| Formula | Space group | System | measured | Method | Remark | Result |
|---|---|---|---|---|---|---|
| Fe2P-type Pt2Ge | P-62m | (10-10) surface, 11.8 Å film | - | PBE | - | work function 4.97 eV |
| orthorhombic RuB2 | - | (100) slab, 7.1 Å thick layer | - | optB88-vdW | - | work function 5.11 eV |
| lithium rhodium hydride (Li4RhH4) | I4/m | neutral Li_i center, pure-element reservoirs, 36-atom supercell | - | PBEsol | - | energy of formation 1.56 eV |
| Pt2Ni intermetallic | - | thin (0001)-oriented layer, ~13 Å slab cut parallel to the {111} planes of the cubic parent structure | - | PBEsol | - | a-axis length 2.709 Å; mean nearest-neighbor separation 2.574 Å; thickness d from the bottommost to the topmost atom 10.55 Å |
| indium nitride (InN) | - | (11-20) slab, 8.8 Å thick layer | InN (P63mc): electron affinity 5.8 eV (approximate) | HSE06 | - | electron affinity 4.70 eV |
| BN | - | S_N center in a sheet, 1 of 16 replaced | - | r²SCAN | - | a-axis length 2.503 Å; thickness d from the bottommost to the topmost atom 1.527 Å; avg. dopant–NN distance (3 neighbors) 1.905 Å; areal strain based on area per atom 0.193 % |
| Cu3Pt intermetallic | Pm-3m | - | - | PBE | - | density of states within about 0.2 eV of the Fermi energy 0.425 states/eV per atom; average v_F 6.120 10⁵ m/s |
| tetragonal LaC2 | I4/mmm | (001) surface, 6.5 Å film | - | r²SCAN | doubtful: it includes the strain energy of another functional's geometry | surface energy 0.85 J m-2 |
| Al2PAs | R3m | (11-20) slab, 9.9 Å thick layer | - | PBE+D3 | - | ionisation energy 5.43 eV |
| HfZrC2 | P4/mmm | (110) surface, 9.3 Å film | - | PW91 | doubtful: it includes the strain energy of another functional's geometry | surface energy 1.65 J m-2 |
| hexagonal GdH3O3 | - | (0001) slab, 3.6 Å thick layer | - | PBE | - | surface energy 0.18 J m-2 |
| gallium aluminum phosphide (GaAlP2) | P3m1 | (11-20) slab, 9.6 Å thick layer | - | optB88-vdW | - | ionisation energy 5.66 eV |
| GeSb2Se4 | R3m | two-dimensional crystal, 1-layer slab | - | rev-vdW-DF2 | doubtful | ionisation energy 5.81 eV |
| 2H-SnS2 | P-3m1 | sheet, 3 layers | bulk SnS2 (CdI2 type (C6), P-3m1): smallest direct gap 2.88 eV (direct transition, optical absorption) | LDA | - | calculated direct band gap 1.550 eV |
| Pt2NiPdSi4 | Pm | - | - | PBEsol | - | average bond length from Ni to its 10 closest atoms 2.568 Å; average bond length from Pd to its 10 closest atoms 2.641 Å |
| Si2CGe | P3m1 | neutral V_Si center (site 2 of 4), pure-element reservoirs, 32-atom supercell | - | optB88-vdW | doubtful: it includes the strain energy of another functional's geometry | energy of formation -0.21 eV |
| SiGe3N4O2 | P1 | - | - | PBE | - | conduction-band effective mass 0.37 m_0 |
| calcium tin fluoride (CaSnF6) | R-3 | In_Sn center, 1 of 4 replaced | - | rSCAN | - | total spin magnetic moment of the cell 1 Bohr magnetons; largest local spin magnetic moment μ_spin 0.135 Bohr magnetons |
| MoS2 | - | sheet | - | HSE06 | - | calculated electronic band gap 2.31 eV |
| cobalt nickel platinum silicide (CoNiPt6Si8) | Cm | - | - | revTPSS | doubtful: it includes the strain energy of another functional's geometry | mixing energy relative to NiPt3Si4 and CoPt3Si4 in the Pm structure -1.655 meV per atom |
| cinnabar-type HgSe | P3_121 | (10-10) slab, 6.1 Å thick layer | - | LDA | - | electron affinity 4.83 eV |
| BVS4 | I-4 | (100) slab, 5.1 Å thick layer | - | PBEsol | - | electron affinity 5.45 eV |
| lithium silver fluoride (LiAgF2) | Pmn2_1 | - | - | HSEsol | - | calculated direct band gap 3.410 eV |
| Ti2BC | - | thin (100)-oriented layer, ca. 9 Å thick, in the ordered crystal's own setting | - | PBE | - | work function 3.15 eV |